At the DFT (r2SCAN) level, platinum interstitial in amorphous TiB2 (geometry-optimized from the largest cavities, site average) (remark: not checked against measurements; a learned potential made the glass; the glass settled further at some sites; an estimate, as the glass settled further at some sites) shows a solution energy (against bulk Pt) of -0.58 eV.